Within WC, Cu₂CdSnTe₃S (Cm) (remark: doubtful: it includes the strain energy of another functional's geometry) is found to have a formation energy referenced to the I4̄2m phases of Cu₂CdSnTe₄ and Cu₂CdSnS₄ of 16.85 meV/atom.